amorphous Si3N4 with 4.3 NH2 and 4.3 NH per nm², RuO4 adsorbed on a full inhibitor layer of HCOOH (bound by HCOOH + NH2* → CHO2* + NH3; 4.3 per nm²), less one molecule per cell,, 1.16 nm² cell, gas at 10 Pa by transition-state theory on HSE06-D3(BJ)//r2SCAN+rVV10 (remark: not checked against measurements; one patch of a glass that a learned potential made; the slab has a lower form; with estimated vibrations) -> log10 of the equilibrium fractional coverage by the intact molecule at 250 °C, ignoring reactions -6.4
H-covered (0001) surface of the 4H polytype of SiC, with bilayer steps, reaction Cl(g) + H* → HCl(g) (abstraction by a radical) at a surface C atom at a step's edge, 2.62 nm² surface cell by RPBE//r2SCAN+rVV10 (remark: not checked against measurements; other bonds change too) -> adsorption energy of the reactant before it reacts (negative values mean binding) -0.37 eV, reaction energy from separated reactants to separated products -0.24 eV, reaction energy from separated reactants to adsorbed products, before desorption -0.16 eV, desorption energy of the gaseous product -0.08 eV
reaction MoO2(acac)2(g) → Mo(s) + 2 C2H2(g) + 6 CO(g) + 5 H2(g), acac: acetylacetonate by r2SCAN+rVV10//rev-vdW-DF2 (remark: this method missed its lab check, putting depositions too far uphill) -> ΔE$_{el}$ for the reaction 16.47 eV, Gibbs free energy of reaction at 200 °C and 1 bar partial pressure of each gas 6.51 eV, Gibbs free energy of reaction at 300 °C and 1 bar partial pressure of each gas 4.78 eV, Gibbs free energy of reaction at 400 °C and 1 bar partial pressure of each gas 3.04 eV
Ce-doped polar orthorhombic (Pca2_1) HfO$_2$ with Ce on 12.5% of cation sites, the dopants filling adjacent cation planes normal to the polar phase's c axis in turn, stress-free conditions, Hf$_{28}$Ce$_4$O$_{64}$ computational cell, 32 formula units reversing polarization by the lowest-barrier unconstrained path located by HSE06 on r2SCAN+rVV10 geometries (remark: not checked against measurements) -> polarization switching barrier 46.4 meV per formula unit
indium nitride (P6$_3$mc), Zr_In at the (10$\bar{1}$0) IDB* inversion domain boundary, q = +1 by r²SCAN -> Bader charge of Zr at the site nearest the fault plane 2.31 e, d$_{min}$(Zr–X) at the site nearest the fault plane, X = any neighboring atom 2.08 Å, Q$_{Bader}$(Zr), far from the fault 2.31 e, nearest-neighbor distance of Zr far from the fault 2.088 Å
neutral N atom interacting with a neutral Se atom in vacuum, most stable electronic state found, E = 0 for the dissociated atoms by scalar-relativistic r2SCAN (remark: not checked against measurements) -> interaction energy at a separation of 0.9 Å 62.31 eV, interaction energy at a separation of 1 Å 34.42 eV, interaction energy at a separation of 1.1 Å 17.38 eV, interaction energy at a separation of 1.2 Å 7.271 eV, interaction energy at a separation of 1.3 Å 1.482 eV, interaction energy at a separation of 1.4 Å -1.654 eV
amorphous HfO$_2$ with 6.7 OH per 100 Å² of surface, 1,2,4-triazole adsorbed, 1.19 nm² supercell by transition-state theory on rev-vdW-DF2//r2SCAN+rVV10 (remark: not checked against measurements; one patch of a glass that a learned potential made) -> Arrhenius activation energy of molecular desorption at 250 °C 1.19 eV, base-10 logarithm of the rate constant for desorption of the intact molecule in s⁻¹ at 150 °C 3.1, base-10 logarithm of the rate constant for desorption of the intact molecule in s⁻¹ at 250 °C 5.8, base-10 logarithm of the rate constant for desorption of the intact molecule in s⁻¹ at 350 °C 7.7, base-10 logarithm of the rate constant for desorption of the intact molecule in s⁻¹ at 450 °C 9.0
(In, Sb) co-doped rutile TiO$_2$ with 1 In and 1 Sb on Ti sites in 8 formula units, most stable configuration found, cell and ions fully relaxed, Cm symmetry, ideal rutile axes (a ≤ b) by GGA-PBEsol (remark: not checked against measurements; the cell is polar, so this may be a frozen ferroelectric's response; undoped rutile TiO2 comes out much too soft; includes local shifts around the defects) -> polarization estimated from nominal ionic charges 15.3 μC/cm2
a-In-Zn-O (cation ratio In:Zn = 1:1), O atom (bonded to 2 In and 2 Zn at 1.93 to 2.24 Å), sample 4, generated by quenching, no defect introduced by r²SCAN (remark: such values missed their lab check; a learned potential made the glass) -> C_Q (e²qQ/h) of ¹⁷O -1.74 MHz, asymmetry parameter η of the electric field gradient tensor 0.28
O-site vacancy in 2:1 In:Ga amorphous oxide (cation atomic ratio), realization no. 1 of the 180-atom cell by r²SCAN (remark: a learned potential made the glass; not checked against measurements) -> minimax barrier for long-range diffusion starting at the lowest-energy site, charge state +2 1.25 eV
Sc-doped wurtzite AlN with Sc on 41.7% of cation sites, zero stress, single Al$_{28}$Sc$_{20}$N$_{48}$ SQS, homogeneous polarization switching via the nonpolar h-BN-like phase by LDA (remark: not checked against measurements; probably an upper bound) -> polarization switching barrier 13.5 meV per formula unit
reaction CH$_3$NC(CH$_3$)O* + O* → CH$_3$C(O)NCH$_2$* + OH* on the Ru(0001) surface by r2SCAN+rVV10//rev-vdW-DF2 (remark: not checked against measurements) -> reaction energy with each species adsorbed separately 0.47 eV
monoclinic gallium oxide, interstitial hydrogen next to interstitial hydrogen (H$_{i}$–H$_{i}$), q = 0, point group Cs by r²SCAN (remark: the structure may be metastable in r2SCAN) -> length of the defect's H-H bond 0.736 Å, net μ$_{spin}$ 0 Bohr magnetons
zinc-blende GeSi (F-43m), Be on Si's site, in the growth that favours it most, with chemical potentials relative to the elements of 0 eV for Be and 0 eV for Si by r2SCAN with HSE06 band edges (remark: not checked against measurements) -> defect formation energy of the -2 charge state for E$_F$ at the valence band edge 2.11 eV, formation energy for E$_F$ in the middle of the band gap 1.01 eV
a-In-Zn-O (cation ratio In:Zn = 5:1), O atom (bonded to 3 In and 1 Zn; 3.19 Å from the defect) at interstitial H (charge -1; as a hydroxyl; nearest metals Zn at 2.1 Å, In at 2.5 Å, In at 2.5 Å, In at 2.6 Å and In at 3.2 Å) by r²SCAN (remark: not checked against measurements; a learned potential made the glass; it may ionize in a larger cell; metals trap two of the electrons, and in HSE06 such forms are almost never as stable as charge +1; without the cell's charged background, about 0.2 eV higher per unit of positive charge; with the core hole its sign may differ) -> initial-state contribution to the O 1s binding energy shift from the average over O atoms in the defect-free film 0.51 eV, initial-state O 1s core-level binding energy shift relative to the same atom in the defect-free structure 0.14 eV
substitutional iridium on an tantalum site in a-TaB$_2$, unweighted average over sites by r²SCAN (remark: not checked against measurements; a learned potential made the glass; sites were chosen for an easy hop of the host's atom) -> migration barrier into a neighboring Ta vacancy 0.83 eV
BaAlGe (P$\bar{6}$m2), r2SCAN-relaxed structure by r²SCAN (remark: the lattice has imaginary phonons at 295 K in one or more functionals) -> average carrier speed at the Fermi level 5.34 ×10⁵ m/s
hexagonal 2H-WSe$_2$ (P63/mmc) with Se sites 1.56% occupied by P (5.0×10²⁰ dopants/cm³), layered bulk, neutral dopants in a periodic supercell, undoped r2SCAN+rVV10 lattice parameters, without SOC by r2SCAN on r2SCAN+rVV10 geometries (remark: the same calculation in HSE06 missed its lab check; the sampled k-points may miss some valleys) -> optical effective mass m*$_{opt}$ of the dopant-free host with as many holes and a uniform neutralizing background 0.889 m0, unscreened ħω_p (undoped host, same hole concentration in jellium) 0.884 eV
clean TiN(100), MoOCl4 adsorbed on a full inhibitor layer of butanethiol (bound by BuSH → C4H9S* + ½ H2; 5.6 per nm²), less one molecule per cell,, 1.78 nm² supercell by optB88-vdW//r2SCAN+rVV10 (remark: not checked against measurements; it binds more strongly between the inhibitors; the adsorbed precursor is ionized, so this holds only at about one per cell; the reference layer relaxed to a lower form) -> molecular ΔE$_{ads}$ (negative for binding) -1.34 eV
one added water molecule (whole or as two hydroxyls) in amorphous Ga-Zn oxide (Ga:Zn = 1:1), at a site beside a void where it rests at charge 0 as two hydroxyls, with O bonded to Ga at 2.01 Å, Zn at 2.10 Å, Ga at 2.14 Å, and O bonded to Ga at 2.01 Å, Zn at 2.04 Å, Fermi level at the conduction band minimum, against water vapour by HSE06 (relaxed in HSE06) (remark: a learned potential made the glass; not checked against measurements, and a related check on crystals missed; without dispersion; one site in one model) -> charged-state formation energy (q = 0) -0.25 eV
neutral He atom interacting with a neutral Cl atom in vacuum, most stable electronic state found, E = 0 for the dissociated atoms by scalar-relativistic PBE0 (remark: not checked against measurements) -> interaction energy at a separation of 0.25 Å 579.0 eV, interaction energy at a separation of 0.3 Å 411.3 eV, interaction energy at a separation of 0.35 Å 298.6 eV, interaction energy at a separation of 0.4 Å 218.7 eV, interaction energy at a separation of 0.45 Å 161.2 eV, interaction energy at a separation of 0.5 Å 119.7 eV
one Zr atom on defect-free freestanding single-layer 1H-MoSe$_2$, adsorption geometry, 81-atom sheet under periodic boundary conditions by r2SCAN+rVV10 -> E$_{HOMO}$ − E$_{vac}$ (atom side) -3.95 eV, E$_{LUMO}$ − E$_{vac}$ (atom side) -3.64 eV
substitutional N on the O site in amorphous In-Ga-O (In:Ga = 1:2), O site originally coordinated by two Ga at 1.89 and 2.10 Å and two In at 2.21 and 2.24 Å by HSE06 (relaxed in HSE06) (remark: a learned potential made the glass; not checked against measurements, and a related check on crystals missed; one site in one model) -> E$_c$ − ε(0/+) 0.58 eV, E$_c$ − ε(-/0) 1.13 eV, ε(-/+) − E$_v$ 2.00 eV, ε(0/+) − E$_v$ 2.27 eV, ε(-/0) − E$_v$ 1.72 eV
low-density a-InGaZnO$_4$ (ρ = 5.53 g/cm³), Ga atom (bonded to 5 O at 1.86 to 2.13 Å), sample 3, generated by quenching, no defect introduced by r²SCAN (remark: such values missed their lab check; a learned potential made the glass) -> ⁷¹Ga quadrupolar coupling constant C_Q 15.8 MHz, asymmetry parameter η of the electric field gradient tensor 0.26